Computed values

PET-OMAD-S (machine-learned potential) predicts that Al4CuMo3 (P4/mmm) has a lowest optical phonon at the zone centre (negative if imaginary) of 100.6 cm⁻¹.
SCAN gives 1T-VSe2 (P-3m1) ((0001) plane strained biaxially by -0.8%) a density of states within about 0.2 eV of the Fermi level of 0.495 states/eV per atom, a mean Fermi velocity of 1.881 10⁵ m/s, a spin polarisation near the Fermi level of 81.31 % and a largest spin moment on one atom of 1.342 μB.
r²SCAN+D3(BJ) gives CdCs2Cl2Br2 (I4/mmm) (remark: without LO-TO splitting) a highest zone-center phonon frequency of 221 cm-1.
r²SCAN predicts that Al2BaO4 (Ama2) ((001) plane strained biaxially by -1%) (remark: without LO-TO splitting) has a highest zone-center phonon frequency of 962 cm-1.
GGA-PBEsol gives ZnSr2Te2F2 (P-4m2) a volume of 23.3 Å³/atom.
GGA-PBEsol gives InCu4Cr (F-43m) a volume of 13.4 Å³/atom.
GGA-PBEsol predicts that Ti5Rh4Cu (P4/mmm) (remark: doubtful: the cell is unstable against strain in DFT) has an elastic constant C11 of 184.4 GPa, an elastic constant C12 of 214.6 GPa, an elastic constant C13 of 178.8 GPa, an elastic constant C33 of 220.9 GPa and an elastic constant C44 of 64.67 GPa.
r²SCAN gives In4HfO8 (C2/m) (remark: doubtful: two programs disagree under PBEsol) a lattice constant a of 13.42 Å and a lattice constant c of 10.35 Å.
HSE gives ScTeH (P-6m2) a theoretical smallest direct gap of 1.193 eV, a hole mass (harmonic mean over directions) of 0.137 m_e, a shear modulus (Hill average) of 59.57 GPa, a Young's modulus (Hill average) of 144.1 GPa, an elastic constant C11 of 151.0 GPa and an elastic constant C12 of 48.46 GPa.
GGA-PBEsol gives Hf5Pd (P4/mmm) a density of 13.68 g/cm³, a mean distance to the nearest neighbour of 2.971 Å, a lattice constant a of 3.161 Å, a lattice constant c of 12.13 Å and a mean distance from the Hf site to its 12 nearest neighbours of 3.087 Å.
HSE gives Ti8CuAgZn2 (I4/mmm) a density of states within about 0.4 eV of the Fermi level of 0.473 states/eV per atom.
AFQMC predicts that TeBiI (P3m1) has a cohesive energy of 2.522 eV/atom.
GGA-PBEsol predicts that ordered Cd0.8Hg0.2Te (I-4) has a formation energy of -0.33 eV/atom.
MACE-MPA-0 (machine-learned potential) predicts that SnIn (P4/mmm) (under 3 GPa) (remark: doubtful: it relaxed to a cell whose proportions differ from the given one's by over 8%; without LO-TO splitting) has a highest zone-center phonon frequency of 120 cm-1.
r²SCAN predicts that MgBa2Sb2 (Cmc21) has a formation energy of -1.17 eV/atom.
PET-OMat-S (machine-learned potential) predicts that ordered Cd0.75Hg0.25TlCl (I-42m) (remark: without LO-TO splitting) has a highest zone-center phonon frequency of 99 cm-1.